{"compound": "ordered Ga0.5Al0.5As", "space_group": "#8", "method": "DFT-r2SCAN", "average nearest-neighbor distance around As (CN = 4) [Å]": 2.456}
{"compound": "S3TaTeW", "space_group": "#156", "method": "optB86b-vdW", "remark": "doubtful: it includes the strain energy of another functional's geometry", "ΔH_f [eV atom⁻¹]": -0.85}